DFT results

formula, symmetry, functional, ΔE_f [eV atom⁻¹], experiment
TlCl3, C2/m, r²SCAN+rVV10, -0.94, "formation enthalpy = -315.1 kJ/mol (monoclinic, 298 K)"
ZrOsSi, Ima2, PBE, -0.85, -